{"compound": "MnTh2N3", "space_group": "Immm", "method": "GGA-PBEsol", "largest atomic moment [μB]": 1.71, "magnetisation [T]": 0.00, "size of the spin polarisation at Fermi level [%]": 0.00, "lead of parallel spins over the best other order [meV per magnetic atom]": -192}
{"compound": "Bi2Mg8Te5", "space_group": "I-4m2", "method": "r2SCAN+rVV10", "shear modulus [GPa]": 15, "Young's modulus [GPa]": 39}
{"compound": "LaSmSiO5", "space_group": "P-1", "method": "r²SCAN", "volume [Å³/atom]": 14.0}
{"compound": "Ba2Cu2Se3", "space_group": "P4212", "method": "r²SCAN", "volume [Å³/atom]": 30.2}
{"compound": "WNiBe", "space_group": "Pnma", "system": "(013) surface, no spin", "method": "r²SCAN", "surface energy [J/m2]": 3.58}
{"compound": "GaP3N6", "space_group": "P43212", "method": "r2SCAN+rVV10", "formation energy [eV/atom]": -0.56}
{"compound": "NiPd5Tl2H2", "space_group": "P4/mmm", "method": "GGA-PBEsol", "density [g/cm³]": 12.84, "energy above competing phases [meV/atom]": 31, "states at Fermi level [per eV per atom]": 0.11}
{"compound": "Mn3Ga2", "space_group": "I4/mmm", "method": "r²SCAN", "theoretical band gap [eV]": 0.00}
{"compound": "InGaSbAs", "space_group": "P3m1", "method": "r2SCAN+rVV10", "shear modulus [GPa]": 26, "Young's modulus [GPa]": 68}
{"compound": "AuNbSe4", "space_group": "P2/m", "method": "r2SCAN+rVV10", "volume [Å³/atom]": 24.6}
{"compound": "Cd4TeSe3", "space_group": "P-4m2", "method": "r2SCAN+rVV10", "magnetic moment [μB/atom]": 0.00}
{"compound": "HfZn3", "space_group": "Cmcm", "system": "(100) facet", "method": "r²SCAN", "work function [eV]": 4.35}